Simulation summary

CaIn6Ga (P4/mmm, no. 123), neutral indium vacancy (site 2 of 2), 32-atom cell by DFT (LDA) -> average DOS within approximately ±0.4 eV of the Fermi level 0.486 states/eV per atom